Calculated properties

We ran harmonic transition-state theory on RPBE//rev-vdW-DF2 on the decomposition of CH<sub>3</sub>OH* to CH<sub>2</sub>OH* + H* over Ru(0001) in the presence of coadsorbed cyclopentadienyl (Cp) at 1.9 nm⁻² (in-plane cell area 1.59 nm²) and found that its log10 of the backward rate constant in site⁻¹ s⁻¹ at 300 °C and unit coverages is 6.1.
We ran harmonic transition-state theory on r2SCAN+rVV10//rev-vdW-DF2 on the dissociation of adsorbed SiH<sub>4</sub> to adsorbed SiH<sub>3</sub> and H on Mo(110) with 1.7 preadsorbed acetylacetonate ligands per nm² (1.75 nm² cell, acac: acetylacetonate) (remark: the same calculation in rev-vdW-DF2 missed its lab check on clean surfaces' barriers; an adsorbed state may be short-lived; the search may have missed a lower arrangement of the layer; no saddle, as the path falls straight to the products) and found that its log10 of the backward rate constant in site⁻¹ s⁻¹ at 300 °C and unit coverages is 6.5.